First-principles data

Task: estimate the DFT-HSE06 result for Zn_Zr in m-O2Zr (total magnetic moment 1 μB for q = -1 and 0 μB for q = -2) (remark: one charge is never the lowest (negative U); the host also self-traps holes; such energies were too low in their lab check).
Answer: E_opt (vertical), hole photoionization to the valence band from charge -1 2.53 eV